Calculations on ScInGa2S6 in No. 144 with r2SCAN meta-GGA yield a heat of formation of -1.10 eV/atom.
Calculations on MnV2N3 in No. 63 with r2SCAN meta-GGA yield a heat of formation of -1.03 eV/atom.
With r2SCAN meta-GGA, we obtain for Pb4Ti3VO12 in No. 107 a heat of formation of -2.44 eV/atom.
Calculations on LaNbO4 in I41/a with r2SCAN meta-GGA yield a heat of formation of -3.44 eV/atom.
Calculations on V2Co3Sn2 in No. 115 with r2SCAN meta-GGA yield a heat of formation of -0.03 eV/atom.
With r2SCAN meta-GGA, we obtain for Sr2Nd4Y2Bi4O6Te in No. 107 a heat of formation of -2.54 eV/atom.
With r2SCAN meta-GGA, we obtain for WMoO6 in P21/c (no spin) a heat of formation of -2.19 eV/atom.
With DFT (PBEsol), we obtain for ScHf3Be4Ge4 in No. 164 a heat of formation of -0.61 eV/atom.
With r2SCAN meta-GGA, we obtain for Si2B2O7 in No. 31 a heat of formation of -2.71 eV/atom.
With r2SCAN meta-GGA, we obtain for BeZnSnGeAs4 in No. 82 a heat of formation of -0.24 eV/atom.
With r2SCAN meta-GGA, we obtain for YTiTaO6 in No. 33 a heat of formation of -3.49 eV/atom.
Calculations on TaRu3C in No. 221 with revTPSS yield a heat of formation of -0.09 eV/atom.
With r2SCAN meta-GGA, we obtain for CaNi3O5 in No. 11 a heat of formation of -1.58 eV/atom.
With r2SCAN+U, we obtain for CsCrTiV2O8 in No. 8 a heat of formation of -2.60 eV/atom.
With r2SCAN+U, we obtain for Ra2BaCoO4(O2) in No. 15 a heat of formation of -2.11 eV/atom.
With r2SCAN meta-GGA, we obtain for La6Cu7ScO14 in No. 148 a heat of formation of -2.49 eV/atom.
Calculations on Bi4As4O11S in No. 2 with r2SCAN+D4 yield a heat of formation of -1.26 eV/atom.
Calculations on NiGe in No. 129 with r2SCAN meta-GGA yield a heat of formation of -0.14 eV/atom.
Calculations on ScHf4Ir3Pt2Sn2Bi2Te in No. 44 with r2SCAN meta-GGA yield a heat of formation of -0.92 eV/atom.
With r2SCAN meta-GGA, we obtain for ZrTa4N6 in No. 182 a heat of formation of -1.47 eV/atom.
Calculations on CuAlSi2N4 in No. 7 with r2SCAN+rVV10 yield a heat of formation of -1.13 eV/atom.
With r2SCAN+rVV10, we obtain for LaTe3 in No. 63 a heat of formation of -1.25 eV/atom.
Calculations on Ti3Be7Si2 in No. 5 with r2SCAN meta-GGA yield a heat of formation of -0.36 eV/atom.
With r2SCAN meta-GGA, we obtain for CdZnSn2GeTe3Se2 in P3m1 a heat of formation of -0.39 eV/atom.